Calculations on orthorhombic CuGdO₂ (space group Ibam) with PBE+U yield a formation energy of -2.35 eV per atom.